First-principles data

1. rhombohedral Lu<sub>6</sub>UO<sub>12</sub>: DFT (r2SCAN) single-crystal elastic constant C11 242 GPa, single-crystal elastic constant C12 135 GPa, single-crystal elastic constant C13 93.8 GPa, single-crystal elastic constant C33 264 GPa, single-crystal elastic constant C44 71.8 GPa, single-crystal elastic constant C14 -20.4 GPa
2. Cs<sub>2</sub>Ni<sub>3</sub>InF<sub>12</sub> in No. 166: r²SCAN+U Ni–F nearest-neighbor distance 1.92 Å, In–F nearest-neighbor distance 2.08 Å, Cs–F nearest-neighbor distance 3.17 Å
3. AgRhO<sub>2</sub> in No. 194: r²SCAN shifted to the HSE06 gap calculated absorption threshold measured from the band-gap energy 0.31 eV, energy at which direct absorption first reaches 10 per micrometre 2.66 eV, α at 589 nm (direct transitions only) 0.00 per μm, η<sub>max</sub> of an ideal 0.5 μm thick solar cell (direct transitions only) 11.4 %
4. MgSb<sub>3</sub> in No. 63: r²SCAN+rVV10 electric field gradient V<sub>zz</sub> at Mg -0.67 ×10²¹ V/m², η<sub>Q</sub>(Mg) 0.48, magnitude of the Mg quadrupole coupling constant 3.20 MHz, highest-frequency Mg NQR line 0.923 MHz
5. Hf<sub>3</sub>WAl<sub>8</sub> in No. 160: DFT (r2SCAN) mean Bader effective charge Q<sub>B</sub> of Hf 0.99 e, mean Bader effective charge Q<sub>B</sub> of W -0.97 e, mean Bader effective charge Q<sub>B</sub> of Al -0.25 e
6. mitrofanovite Pt<sub>3</sub>Te<sub>4</sub>: r²SCAN+rVV10 D(E<sub>F</sub>) 0.29 per eV per atom
7. Ca3Ag8Bi in R3m: DFT (r2SCAN) absorption cross section per unit volume of a small sphere in water from 400 to 700 nm 24 μm²/μm³, absorption cross section per unit volume of a small sphere in water from 700 to 1350 nm 4.5 μm²/μm³
8. C<sub>13</sub>H<sub>14</sub>ClN<sub>5</sub> in No. 2: r²SCAN+rVV10 energy separation between the two highest valence bands 0.20 eV
9. Sr<sub>2</sub>Mg<sub>6</sub>Al<sub>3</sub> in No. 189: DFT (r2SCAN) ω<sub>p</sub> 3.64 eV, rms Fermi velocity ⟨v_F²⟩^(1/2) 4.94 ×10⁵ m/s, ρ·λ 19.4 ×10⁻¹⁶ Ω m², smallest intraband plasma frequency 2.82 eV, maximum plasma frequency 4.89 eV, electrical resistivity times electron mean free path (ρ·λ) for transport along the best axis 11.1 ×10⁻¹⁶ Ω m²
10. Bi<sub>4</sub>V<sub>2</sub>O<sub>11</sub> in No. 14: DFT (r2SCAN) electric field gradient V<sub>zz</sub> at V 6.03 ×10²¹ V/m², η<sub>Q</sub>(V) 0.63, magnitude of the V quadrupole coupling constant 7.58 MHz, highest-frequency V NQR line 1.56 MHz
11. Be(NH<sub>3</sub>)<sub>4</sub>Cl<sub>2</sub> in No. 33: r²SCAN+rVV10 energy separation between the two highest valence bands 0.00 eV
12. CoNi<sub>2</sub>PdAl<sub>4</sub> in No. 166: DFT (r2SCAN) Co-3d N(E<sub>F</sub>) per eV per Co atom 0.52, Ni-3d N(E<sub>F</sub>) per eV per Ni atom 0.49, Pd-4d N(E<sub>F</sub>) per eV per Pd atom 0.30, Al-3p N(E<sub>F</sub>) per eV per Al atom 0.24